{"formula": "gas-phase dissociation ZnEt(NiPr2)⁻ → ZnEt + NiPr2⁻", "xc": "ωB97M-V//ωB97X-D3(BJ)", "remark": "not checked against measurements; the ion is at best metastable", "dissociation energy at 0 K [eV]": 1.89}
{"formula": "a-In–Ga–Zn–O with cation ratio In:Ga:Zn = 2:2:1", "case": "O atom (bonded to 2 Ga and 1 Zn; 2.74 Å from the defect) at interstitial H (charge -1; as H on metal; nearest metals Ga at 1.7 Å, Zn at 1.8 Å, Zn at 2.7 Å, Ga at 3.0 Å and Ga at 3.1 Å)", "xc": "LAK on r²SCAN geometries", "remark": "such values missed their lab check; a learned potential made the glass; usually not the lowest form at this charge", "quadrupole coupling C_Q of ¹⁷O [MHz]": 4.62}
{"formula": "a-Si3N4 with 4.3 F/nm² and 4.3 NH/nm²", "case": "reaction Hf(NMe2)4 → Hf(NMe2)3* + NMe2* (opening one of the surface's Si-N bonds; Hf(NMe2)4 = tetrakis(dimethylamido)hafnium), supercell area of 1.16 nm²", "xc": "optB88-vdW//r²SCAN+rVV10", "remark": "r2SCAN+rVV10 missed its lab check on barriers; crowded by its periodic images; its edge-sharing tetrahedra may be unusually reactive; one patch of a glass that a learned potential made; the saddle may be that of another motion; the slab has a lower form", "activation barrier (from the adsorbed state) [eV]": 0.34, "transition-state energy (relative to the separated reactants) [eV]": -1.15}
{"formula": "LaF3(0001)", "case": "reaction La* + F* + CH3SH(g) → La(SCH3)* + HF(g) at a top La atom (originally bonded to 9 F), cell area 1.33 nm²", "xc": "r²SCAN+rVV10", "remark": "not checked against measurements", "reaction energy of the ligand's uptake [eV]": 0.67}
{"formula": "the reaction CH2CH* → CH2* + CH* on Ni/Si-terminated NiSi(111)", "xc": "harmonic transition-state theory on rev-vdW-DF2", "remark": "this method missed its lab check on barriers; the barrier may be too low, as DFT didn't follow the whole path", "log10 of the forward rate constant in s⁻¹ (200 °C)": -6.3, "log10 of the forward rate constant in s⁻¹ (300 °C)": -2.9, "log10 of the forward rate constant in s⁻¹ (400 °C)": -0.5, "log10 of the backward rate constant in s⁻¹ (300 °C, per site at unit coverages)": -0.2}
{"formula": "gaseous Pd(CO)", "case": "name: carbonylpalladium", "xc": "PBE0-D3(BJ)//ωB97X-D3(BJ)", "remark": "not checked against measurements", "vertical ionization energy [eV]": 8.58, "adiabatic ionization energy [eV]": 8.52, "vertical electron affinity [eV]": 0.48, "adiabatic electron affinity [eV]": 0.52, "anion vertical detachment energy [eV]": 0.52}
{"formula": "aqueous [PdCl2(OH)(H2O)]⁻", "case": "square planar, singlet", "xc": "ωB97M-V/SMD//B3LYP-D4 with no outer waters", "intrinsic atomic orbital charge on Pd [e]": 0.81, "mean intrinsic atomic orbital charge per Cl ligand [e]": -0.67, "intrinsic atomic orbital charge on the water ligand [e]": 0.14, "intrinsic atomic orbital charge on the hydroxide ligand [e]": -0.61, "intrinsic atomic orbital charge on the most positive H [e]": 0.437}
{"formula": "free-standing Hf0.5Zr0.5O2 slab (parent phase: monoclinic P21/c, orientation: (-101), cation layers: 8)", "case": "alternating planes of hafnium and zirconium, uptake of 4 H2O per 35 Å² cell on each face", "xc": "LDA on r²SCAN+rVV10 geometries", "remark": "not checked against measurements", "energy relative to the bulk monoclinic (P21/c) phase and free H2O at 0 K [meV per cation]": -318.9}
{"formula": "an isolated pair of neutral Hg and Bi atoms", "case": "lowest electronic state found, classical scattering by the repulsive part of the potential, by centre-of-mass energy", "xc": "scalar-relativistic ωB97M-V", "remark": "not checked against measurements", "momentum-transfer cross section (at 100 eV) [Å²]": 6.33, "momentum-transfer cross section (at 300 eV) [Å²]": 4.25, "momentum-transfer cross section (at 1000 eV) [Å²]": 2.52, "momentum-transfer cross section (at 3000 eV) [Å²]": 1.44}
{"formula": "B3 Cr5", "sg": "I4/mcm", "case": "structure optimized with r2SCAN", "xc": "PBEsol", "product ρλ of resistivity and mean free path (constant mean free path, along a) [×10⁻¹⁶ Ω m²]": 8.00, "product ρλ of resistivity and mean free path (constant mean free path, along c) [×10⁻¹⁶ Ω m²]": 6.89, "product ρλ of resistivity and mean free path (constant mean free path, from the conductivity's mean over directions) [×10⁻¹⁶ Ω m²]": 7.59}
{"formula": "a-InZnO (In:Zn = 1:1)", "case": "Zn atom (neighbours O at 1.96, 1.97 and 2.14 Å; H at 1.63 Å; nearest metal Zn at 2.90 Å; 1.63 Å from the defect) at interstitial H (charge -1; as H on metal; nearest metals Zn at 1.6 Å, Zn at 1.8 Å, In at 2.6 Å, In at 2.8 Å and Zn at 3.2 Å)", "xc": "r2SCAN", "remark": "such values missed their lab check; a learned potential made the glass; usually not the lowest form at this charge; includes a lasting rearrangement of the glass", "quadrupole coupling C_Q of ⁶⁷Zn [MHz]": 22.4, "field-gradient asymmetry η": 0.27}
{"formula": "reaction Ru(tmm)(CO)3(g) + 11/2 O2(g) → Ru(s) + 7 CO2(g) + 3 H2(g)", "case": "tmm: trimethylenemethane", "xc": "r²SCAN+rVV10//rev-vdW-DF2", "remark": "this method missed its lab check, putting depositions too far uphill", "electronic reaction energy [eV]": -22.59, "reaction free energy with each gas at 1 bar (200 °C) [eV]": -24.65, "reaction free energy with each gas at 1 bar (300 °C) [eV]": -25.00, "reaction free energy with each gas at 1 bar (400 °C) [eV]": -25.37}
{"formula": "amorphous InGaZnO4 of low density (5.53 g/cm³)", "case": "O atom (bonded to 1 In, 1 Ga and 1 Zn at 1.84 to 2.18 Å), defect-free, quenched sample 5", "xc": "r2SCAN", "remark": "such values missed their lab check; a learned potential made the glass; the sign means little, as η is near 1", "quadrupole coupling C_Q of ¹⁷O [MHz]": -3.35, "field-gradient asymmetry η": 0.99}
{"formula": "a free-standing (110) film of 4 cation layers cut from tetragonal (P42/nmc) ZrO2", "case": "indexed on a 3.6 × 3.6 × 5.2 Å cell, with 2 H2O taken up on each face per 26 Å² cell", "xc": "HSE06 on r²SCAN+rVV10 geometries", "remark": "not checked against measurements; the bare film was held to its symmetry; sensitive to the arrangement of H", "change in ionisation energy from the bare film (from the bulk band edge, mean of both faces) [eV]": -2.23}
{"formula": "pristine W(100)", "case": "one impact of a neutral 8 eV He atom, incident along the normal, on a line that passes 1.16 Å from W at the top and 1.63 Å from W at the top, slab at 0 K", "xc": "r²SCAN molecular dynamics", "remark": "not checked against measurements; one trajectory, not a mean", "number of the slab's bonds left broken": 0.00}
{"formula": "bare, unpassivated (0001) surface of the α polymorph of Al2O3", "case": "surface Al atom (bonded to 3 O, and to O of the adsorbate; 0.4 Å above the adsorbate-free surface's top heavy atom) beside intact adsorbed AlMe2(OiPr), surface coverage 0.73 nm⁻²", "xc": "PBEsol ΔSCF on r²SCAN+rVV10 geometries", "remark": "its lab check passed, but had no case like this; its calibration, in a metal, may not carry over; at best metastable, as a reacted form is lower", "core-level Al 2p3/2 binding energy (from the vacuum level of the adsorbate-free surface, calibrated to one measured line) [eV]": 78.75}
{"formula": "gas-phase ion-pair formation e⁻ + Et2O → CH3CHOCH2CH3⁺ + H⁻ + e⁻", "case": "parent molecule: diethyl ether", "xc": "B2GP-PLYP-D3(BJ)//ωB97X-D3(BJ)", "remark": "not checked against measurements", "thermochemical threshold energy at 0 K [eV]": 9.49}
{"formula": "Mo(CO)6 adsorbed on the hydroxylated monoclinic HfO2 (-111) surface (2.3 terminal OH/nm² and 2.3 bridging OH/nm²)", "case": "non-dissociative adsorption, θ = 0.76 nm⁻²", "xc": "r²SCAN+rVV10", "remark": "a bond of the surface opens", "net Bader charge on the adsorbate [e]": -0.23, "vacuum level shift on adsorption [eV]": 0.33}
{"formula": "gas-phase reaction ZrCl4(NHMe2) → ZrCl4 + HNMe2", "xc": "ωB97M(2)//PBE0-D3(BJ)", "remark": "not checked against measurements", "bond dissociation enthalpy at 298 K [kJ/mol]": 109.3}
{"formula": "wurtzite GaN with Lu on 33.3% of the cation sites", "case": "(0001) film at 0% biaxial strain, one quasi-random Ga32Lu16N48 cell", "xc": "LDA", "remark": "not checked against measurements", "static permittivity perpendicular to c (at fixed strain)": 10.71, "static permittivity along c (at fixed strain)": 13.19}
{"formula": "tetragonal HfO2:Lu,Ta (P42/nmc, 6.25% Lu and 6.25% Ta relative to all cations)", "case": "fully relaxed, single Hf28Lu2Ta2O64 SQS", "xc": "HSE06", "remark": "not checked against measurements; the tetragonal cell is distorted, and is tetragonal only on average", "mean optical permittivity": 4.42}
{"formula": "niobium (Nb)", "xc": "r²SCAN + Boltzmann transport", "remark": "the phonons aren't converged; the mean free path is too short for Boltzmann transport to be reliable", "electron mean free path at 295 K, as ρλ over the phonon-limited resistivity [nm]": 2.02, "current-weighted electron mean free path at 295 K [nm]": 2.37}
{"formula": "Ce-doped polar orthorhombic Hf0.5Zr0.5O2 (Pca2₁) with Ce on 6.25% of cation sites", "case": "(111) thin film, in-plane biaxial strain +3%, one Hf15Zr15Ce2O64 quasirandom supercell, homogeneous ferroelectric switching along the polar/spacer layer-exchange path", "xc": "PBEsol", "remark": "not checked against measurements", "switching barrier [meV per formula unit]": 50.0, "energy of the reversed state relative to the start, with the dopants left in place [meV per formula unit]": 0.4, "spontaneous polarization (half the charge switched along c) [μC/cm²]": 42.6}
{"formula": "electron-induced heterolytic cleavage WFCl → WCl⁺ + F⁻ in the gas phase", "xc": "PBE0-D3(BJ)//ωB97X-D3(BJ)", "remark": "not checked against measurements; a ground state's spin is unsure", "thermochemical threshold energy at 0 K [eV]": 10.40}
{"formula": "rutile TiO2 with 1 Ti replaced by Al and 1 interstitial lithium in a supercell of 8 formula units", "case": "most stable configuration found, fully relaxed cell, P1 symmetry, parent rutile axes a ≤ b, monodomain response at 0 K and fixed strain", "xc": "PBEsol", "remark": "the same calculation in r2SCAN+rVV10 missed its lab check; the cell is polar, so this may be a frozen ferroelectric's response; undoped rutile TiO2 comes out much too soft", "mean static permittivity": 80.0, "static permittivity along a": 53.8, "static permittivity along b": 68.5, "static permittivity along c": 118}
{"formula": "Ni single atom + V_S(top) in free-standing 1T-TiS2 monolayer", "case": "at the site where it settles coming from above, 47 atoms per repeat unit of the sheet", "xc": "r²SCAN+rVV10", "work function (on the atom's side) [eV]": 5.53}
{"formula": "gas-phase dissociative electron attachment e⁻ + ZnH(NEt2) → ZnH⁻ + NEt2", "xc": "CCSD(T)//ωB97X-D3(BJ)", "remark": "not checked against measurements", "thermochemical threshold energy at 0 K [eV]": 2.49}
{"formula": "monoclinic gallium(III) oxide", "case": "Ni at the Ga position, octahedral Ga site, charge -1, 2 unpaired electrons, no free-carrier scattering, 1e20 defects/cm³, averaged over directions", "xc": "HSE06 (partly with r²SCAN force constants) + T-matrix and Boltzmann transport", "remark": "the same calculation in r2SCAN missed its lab check on dopants that give free carriers; the defect's scattering is probably a little low; leaves out scattering by the defect's spin or reorientation", "lattice thermal conductivity at 200 K [W/(m K)]": 26.3, "lattice thermal conductivity at 400 K [W/(m K)]": 11.4, "lattice thermal conductivity at 600 K [W/(m K)]": 7.44}
{"formula": "L10 PdCd", "case": "J ∥ [010] on (101), single crystal, Fuchs-Sondheimer-type diffuse surfaces with p = 0", "xc": "r²SCAN + a Boltzmann size-effect model", "remark": "not checked against measurements; its bulk resistivity comes from a calculation that missed its lab check", "square-wire resistivity at 295 K (5 nm wide) [μΩ cm]": 45.2, "square-wire resistivity at 295 K (10 nm wide) [μΩ cm]": 24.9, "square-wire resistivity at 295 K (20 nm wide) [μΩ cm]": 14.5}
{"formula": "R-stacked bilayer MoSe2 halfway between the AbA BcB and AbA CaC stackings", "case": "under a normal load of 0.5 GPa, stacking sequence read from the bottom, uppercase = anion", "xc": "LDA", "remark": "not checked against measurements", "energy (enthalpy) relative to AbA BcB stacking [meV per unit cell]": 24.53, "interlayer spacing between the facing atomic planes [Å]": 3.121}
{"formula": "Ga-P scission intermediate (GaP model cluster: Ga(OH)2(H2O)-PH2, etching species: OH⁻, solvent: water)", "case": "3 further explicit waters, etchant at 1 mol/L, hydrolysis; at this point: with the bond broken and no new group other than water on the metal", "xc": "ωB97M-V/SMD//B3LYP-D4", "intrinsic atomic orbital charge on the central Ga [e]": 1.37, "intrinsic atomic orbital charge on the leaving P [e]": -0.65}
{"formula": "a bilayer of α-In2Se3 (fourfold side up) on α-In2Se3 (fourfold side down) with its upper layer shifted 5/12 of the cell's long diagonal from AbBcA AcBbA stacking", "case": "under a vertical pressure of 1 GPa, sites lettered from the bottom, anions in capitals, AbBcA BaCcB is at 1/3", "xc": "r²SCAN+rVV10", "remark": "not checked against measurements; a layer's own planes slip at some shifts, so it may keep its form only by symmetry", "energy (enthalpy) relative to AbBcA BaCcB stacking [meV per unit cell]": 15.53, "interlayer spacing between the facing atomic planes [Å]": 2.940, "electrostatic potential step (vacuum above minus below) [mV]": 34.0}